Q: What does r2SCAN give for FeMg<sub>2</sub>H<sub>5</sub> in I4/mmm, tetragonal?
A: The volume is 7.8 Å³/atom.

Q: What does PBEsol give for Li2AgAuS2 in C2/c?
A: The volume is 18.3 Å³/atom.

Q: What does PBE give for LiLa4CoO8 in Cmmm?
A: The volume is 13.0 Å³/atom.

Task: estimate the HSE06 result for HgLiNaO<sub>2</sub> in P4/nmm, tetragonal.
Answer: volume 14.9 Å³/atom